First-principles data

With r²SCAN+rVV10, we obtain for the (11-20) surface of Ga5AlSb5As [P3m1] a surface energy σ of 0.70 J/m^2.
Calculations on the (001) surface of SrCu2Al2 [I4/mmm] with r2SCAN meta-GGA yield a work function Φ of 1.91 eV.
Calculations on rhombohedral RaCN2 [R-3m] with r²SCAN+rVV10 yield a volume of 21.8 Å^3/atom.
Calculations on a H_i center in monoclinic Sc7Hf12ZrMo4N24 [C2] with r2SCAN meta-GGA yield a binding energy (BE) of one additional H atom of -1.55 eV, a relaxation volume of one H interstitial of 3.9 Å^3 and a net cell magnetic moment change ΔM for one added H atom of 0.00 μ_B.
Calculations on triclinic PbCu7W8O32 [P1] with r²SCAN+U yield a formation energy from the elements of -1.75 eV per atom.
Calculations on the (110) surface of TiNiCuSn [F-43m] with r2SCAN meta-GGA (remark: on (110), next to Cu, Ni and Ti) yield a final-state energy for H2 dissociation onto adjacent sites (r2SCAN) of -1.57 eV.
Calculations on orthorhombic Cs4TiSiAs4 [I222] with HSE06 hybrid DFT yield a calculated band gap of 1.29 eV.
With r²SCAN+U+rVV10, we obtain for the (001) surface of NiMo2O7 [P-1] a surface energy σ of 0.33 J/m^2.
Calculations on tetragonal Ba2Ir9Al9 [P4/nmm] with r²SCAN+rVV10 yield a volumetric mass density of 11.11 g cm⁻³.
Calculations on tetragonal MgCN2 (magnesium cyanamide) [I-42d] with DD-RSH-CAM yield a calculated band gap of 5.96 eV.
Calculations on monoclinic Gd16Cu15BO48 [C2/m] with r2SCAN meta-GGA yield a formation energy from the elements of -2.21 eV per atom.
Calculations on a Ga_Mg center in tetragonal MgAlReN4 [P4122] with the study of a defect in HSE06 (in r²SCAN's lattice) yield a HSE06 donor charge transition level below the conduction band minimum of 0.39 eV, a defect acceptor charge transition level (CTL) relative to EV from the HSE06 hybrid functional of 2.64 eV and a deepest defect transition level measured from the nearer of the VBM and CBM (HSE06) of 0.39 eV.